Calculated properties

We ran DFT (r2SCAN) on Y4Rh5In (space group P4/mmm) and found that its free-carrier plasma energy without interband screening is 3.53 eV, its lowest plasmon energy is 11.53 eV, its plasmonic quality factor −ε_1/ε_2 at 633 nm is 0.29, its solar absorptance at zero transmittance is 42 %, its visible light transmission (VLT) through a 10 nm film is 41 % and its energy width ΔE of the hyperbolic window is 0.00 eV.

When rhombohedral Sr2Al3Sn (space group R-3m, #166) is calculated with DFT (r2SCAN), the free-carrier plasma energy without interband screening is 4.65 eV, the minimum unscreened plasma energy over polarizations is 4.59 eV, the lowest plasmon energy is 12.50 eV, the plasmonic quality factor −ε_1/ε_2 at 633 nm is 0.55, the solar absorptance at zero transmittance is 36 % and the visible light transmission (VLT) through a 10 nm film is 27 %.